Simulation summary

When V₂Mo₃O₁₂ in #60 is calculated with r2SCAN+U, the volume is 16.6 Å³/atom.